{"compound": "AsI3", "space_group": "R-3", "method": "r²SCAN+rVV10", "enthalpy of formation [eV atom⁻¹]": -0.20, "experiment": "formation enthalpy = -0.151 eV/atom (D0_5, trigonal, 298 K)"}
{"compound": "Ag32O16N15HS8", "space_group": "P1", "method": "r²SCANh", "enthalpy of formation [eV atom⁻¹]": -0.04}
{"compound": "LiSrYMg3N4", "space_group": "P21/m", "method": "r2SCAN", "enthalpy of formation [eV atom⁻¹]": -1.02}
{"compound": "ordered AlSb0.25As0.75", "space_group": "P63mc", "method": "r²SCAN+rVV10", "enthalpy of formation [eV atom⁻¹]": -0.49}
{"compound": "FeNi3", "space_group": "P4/mmm", "method": "r2SCAN", "enthalpy of formation [eV atom⁻¹]": -0.04}
{"compound": "chalcopyrite CuBS2", "method": "r²SCAN+rVV10", "enthalpy of formation [eV atom⁻¹]": -0.46}
{"compound": "Ag8PbMg16CdGa6S32", "space_group": "P222", "method": "r²SCANh", "enthalpy of formation [eV atom⁻¹]": -1.13}
{"compound": "Rb2Tl2Hf5O12", "space_group": "P-3", "method": "r²SCAN+rVV10", "enthalpy of formation [eV atom⁻¹]": -3.02}
{"compound": "RbAc6P5Te2", "space_group": "R-3m", "method": "HSE06", "enthalpy of formation [eV atom⁻¹]": -1.68}
{"compound": "InHf2S4", "space_group": "R-3m", "method": "r2SCAN", "enthalpy of formation [eV atom⁻¹]": -1.49}
{"compound": "Mn15Si8O32", "space_group": "P1", "method": "r²SCAN+U", "enthalpy of formation [eV atom⁻¹]": -2.51}
{"compound": "HfTe", "space_group": "P4/nmm", "method": "r²SCAN+D3", "enthalpy of formation [eV atom⁻¹]": -0.81}
{"compound": "Fr2Si4O9", "space_group": "P63/m", "method": "r2SCAN", "enthalpy of formation [eV atom⁻¹]": -2.78}
{"compound": "ZrW2B3", "space_group": "Cmcm", "method": "r2SCAN", "enthalpy of formation [eV atom⁻¹]": -0.53}
{"compound": "Hf2TiS6", "space_group": "P-3m1", "method": "r²SCAN+D4", "enthalpy of formation [eV atom⁻¹]": -1.70}
{"compound": "Co3FeN4", "space_group": "P-43m", "method": "r2SCAN", "enthalpy of formation [eV atom⁻¹]": 0.06}
{"compound": "Pb3HfO8", "space_group": "P2/c", "method": "r2SCAN", "enthalpy of formation [eV atom⁻¹]": -1.66}
{"compound": "NaSn2I5", "space_group": "Cmcm", "method": "r2SCAN", "enthalpy of formation [eV atom⁻¹]": -0.73}
{"compound": "LiZn2BO4", "space_group": "Pc", "method": "r2SCAN", "enthalpy of formation [eV atom⁻¹]": -2.07}
{"compound": "TlNi2GeO3(AsO4)", "space_group": "P-3", "method": "r²SCAN+U+rVV10", "enthalpy of formation [eV atom⁻¹]": -1.46}
{"compound": "SrV2O6", "space_group": "Pbcn", "method": "r2SCAN", "enthalpy of formation [eV atom⁻¹]": -2.80}
{"compound": "Ca4WSb4O13", "space_group": "P4/m", "method": "r²SCAN+rVV10", "enthalpy of formation [eV atom⁻¹]": -2.25}
{"compound": "Zr4CdAl3C5Bi2", "space_group": "P-6m2", "method": "r2SCAN", "enthalpy of formation [eV atom⁻¹]": -0.57}
{"compound": "InAl3S4", "space_group": "P63/mmc", "method": "r²SCAN+rVV10", "enthalpy of formation [eV atom⁻¹]": -0.91}
{"compound": "RbSc2Hf5N8", "space_group": "R-3m", "method": "r2SCAN", "enthalpy of formation [eV atom⁻¹]": -1.86}
{"compound": "LaLu3Cr6O24", "space_group": "C2", "method": "r2SCAN", "enthalpy of formation [eV atom⁻¹]": -2.45}
{"compound": "BiNbO4", "space_group": "Pnna", "method": "HSE06", "enthalpy of formation [eV atom⁻¹]": -2.14}
{"compound": "ZnFe7O12", "space_group": "P-1", "method": "r²SCAN+U", "enthalpy of formation [eV atom⁻¹]": -1.62}
{"compound": "KSc2AsS2", "space_group": "P-3m1", "method": "r²SCAN+rVV10", "enthalpy of formation [eV atom⁻¹]": -1.90}
{"compound": "MgAl4ON4", "space_group": "R3m", "method": "HSE06+D3", "enthalpy of formation [eV atom⁻¹]": -1.83}
{"compound": "TlRh2O4", "space_group": "R-3m", "method": "r2SCAN", "enthalpy of formation [eV atom⁻¹]": -0.89}
{"compound": "Li2MgZnP2", "space_group": "I-42d", "method": "r2SCAN", "enthalpy of formation [eV atom⁻¹]": -0.76}